{"formula": "RbKO", "sg": "F-43m", "xc": "LDA", "Hill-averaged shear modulus GH [GPa]": 12.49, "polycrystalline Young's modulus (Hill) [GPa]": 33.60, "stiffness matrix element C11 [GPa]": 73.15, "stiffness matrix element C12 [GPa]": 17.69, "stiffness matrix element C44 [GPa]": 6.84}
{"formula": "CaNi3Al2", "sg": "P6/mmm, hexagonal", "xc": "SevenNet-l3i5 (machine-learned potential)", "Hill-averaged shear modulus GH [GPa]": 59.15, "polycrystalline Young's modulus (Hill) [GPa]": 151.6, "stiffness matrix element C11 [GPa]": 181.6, "stiffness matrix element C12 [GPa]": 63.43, "stiffness matrix element C13 [GPa]": 85.92, "stiffness matrix element C33 [GPa]": 219.3}
{"formula": "Cd2HgSSe2", "sg": "P3m1, trigonal", "xc": "PBEsol", "Hill-averaged shear modulus GH [GPa]": 15.50, "polycrystalline Young's modulus (Hill) [GPa]": 42.46, "stiffness matrix element C11 [GPa]": 80.24, "stiffness matrix element C12 [GPa]": 43.61, "stiffness matrix element C13 [GPa]": 39.11, "stiffness matrix element C33 [GPa]": 85.73}
{"formula": "Ge4TeSe3", "sg": "R3m", "xc": "PET-OMAD-S (machine-learned potential)", "Hill-averaged shear modulus GH [GPa]": 22.46, "polycrystalline Young's modulus (Hill) [GPa]": 56.14, "stiffness matrix element C11 [GPa]": 83.29, "stiffness matrix element C12 [GPa]": 24.88, "stiffness matrix element C13 [GPa]": 28.19, "stiffness matrix element C33 [GPa]": 36.02}
{"formula": "ordered Mg0.6Zn0.4O", "sg": "C2/m, monoclinic", "xc": "PBEsol", "Hill-averaged shear modulus GH [GPa]": 98.34, "polycrystalline Young's modulus (Hill) [GPa]": 246.9, "Poisson's ratio (Voigt–Reuss–Hill average)": 0.255, "longitudinal sound speed in the polycrystalline material [km/s]": 7.768, "isotropic aggregate VS [km/s]": 4.452}
{"formula": "KRbMg2As2", "sg": "P4mm", "xc": "PET-OMAD-S (machine-learned potential)", "Hill-averaged shear modulus GH [GPa]": 17.08, "polycrystalline Young's modulus (Hill) [GPa]": 41.90, "stiffness matrix element C11 [GPa]": 61.12, "stiffness matrix element C12 [GPa]": 9.24, "stiffness matrix element C13 [GPa]": 14.74, "stiffness matrix element C33 [GPa]": 35.44}
{"formula": "HfZnNiAl", "sg": "F-43m, cubic", "xc": "SevenNet-l3i5 (machine-learned potential)", "Hill-averaged shear modulus GH [GPa]": 14.95, "polycrystalline Young's modulus (Hill) [GPa]": 43.09, "stiffness matrix element C11 [GPa]": 129.1, "stiffness matrix element C12 [GPa]": 119.2, "stiffness matrix element C44 [GPa]": 29.99, "Poisson's ratio (Voigt–Reuss–Hill average)": 0.441}
{"formula": "Nb2Ru", "sg": "P-3m1, trigonal", "xc": "MACE-MPA-0 (machine-learned potential)", "Hill-averaged shear modulus GH [GPa]": 73.46, "polycrystalline Young's modulus (Hill) [GPa]": 199.2, "stiffness matrix element C11 [GPa]": 329.8, "stiffness matrix element C12 [GPa]": 186.9, "stiffness matrix element C13 [GPa]": 185.7, "stiffness matrix element C33 [GPa]": 296.4}